Calculated properties

Formula	Case	Method	Remark	Quadrupole coupling C_Q of ⁷¹Ga [MHz]	Field-gradient asymmetry η
amorphous InGaZnO4 of low density (4.75 g/cm³)	Ga atom (bonded to 4 O at 1.81 to 1.91 Å) (the 2nd highest in coupling of 3 such), defect-free, quenched sample 6	DFT-r2SCAN	such values missed their lab check; a learned potential made the glass; the sign means little, as η is near 1	14.7	1